Simulation summary

According to Meep, on r²SCAN, rhombohedral Al2Zn2Y3Ge4As (R3m) has an extinction ratio of the wire grid at 365 nm of 34.3 dB and a WGP transmission T (λ = 365 nm) of 64 %.
According to Meep, on r²SCAN with the gap of HSE06, Mg3SbN (Pm-3m) has an extinction ratio of the wire grid at 365 nm of 27.2 dB and a WGP transmission T (λ = 365 nm) of 60 %.
At the Meep, on r²SCAN with the gap of HSE06 level, orthorhombic SnBi2S4 (Pnma) shows an extinction ratio of the wire grid at 365 nm of 48.5 dB and a WGP transmission T (λ = 365 nm) of 56 %.
According to Meep, on r²SCAN with the gap of HSE06, rhombohedral Sn3LaTlSe5 (R3m) has an extinction ratio of the wire grid at 365 nm of 43.3 dB and a WGP transmission T (λ = 365 nm) of 62 %.
According to an index that was given by hand, rhombohedral Re3H (R-3c) (gap: HSE06, wavelength: 365, period: 100, width: 30, height: 150) (remark: with an index that was given by hand) has an extinction ratio of the wire grid at 365 nm of 51.2 dB, a WGP transmission T (λ = 365 nm) of 60 %, a Re(ñ) of the film at 365 nm of 3.83 and an extinction coefficient k of the film at 365 nm of 2.69.
At the Meep, on r²SCAN level, tetragonal Mo2TaSi6 (I4/mmm) shows an extinction ratio of the wire grid at 365 nm of 53.0 dB and a WGP transmission T (λ = 365 nm) of 56 %.
According to Meep, on r²SCAN with the gap of HSE06, tetragonal InPt2Hf2Sb (I-42d) has an extinction ratio of the wire grid at 365 nm of 48.9 dB and a WGP transmission T (λ = 365 nm) of 60 %.
At the Meep, on r²SCAN level, Y3HfInAlSi4 (Pm) shows an extinction ratio of the wire grid at 365 nm of 35.1 dB and a WGP transmission T (λ = 365 nm) of 66 %.
At the Meep, on r²SCAN level, TiAl3-type Pt3Ta shows an extinction ratio of the wire grid at 365 nm of 47.3 dB and a WGP transmission T (λ = 365 nm) of 60 %.
According to Meep, on r²SCAN, NaCl-type ScP has an extinction ratio of the wire grid at 365 nm of 28.2 dB and a WGP transmission T (λ = 365 nm) of 65 %.
At the Meep, on r²SCAN with the gap of G0W0@r²SCAN level, TaRuSb (F-43m) (gap: G0W0, wavelength: 365, period: 100, width: 30, height: 150) shows an extinction ratio of the wire grid at 365 nm of 43.5 dB and a WGP transmission T (λ = 365 nm) of 62 %.
According to Meep, on r²SCAN+rVV10, CdGa2SnSb4 (I-4) has an extinction ratio of the wire grid at 365 nm of 48.3 dB and a WGP transmission T (λ = 365 nm) of 60 %.